DFT results

Ru3IrNiAl5 (P4mm) by OFR2 -> ΔH$_{f}$ -0.74 eV/atom
HfZr$_{2}$NbO$_{8}$ (I4/mmm, No. 139) by r²SCAN -> ΔH$_{f}$ -3.46 eV/atom
Au8Zn2Tl (C2/m) by PET-MAD-S 1.6 (machine-learned potential) (remark: doubtful: it relaxed to a cell whose proportions differ from the given one's by over 8%) -> ΔH$_{f}$ -0.07 eV/atom
AgAu$_{2}$AsS$_{4}$ (Pmn2$_{1}$, No. 31) by r²SCAN -> ΔH$_{f}$ -0.05 eV/atom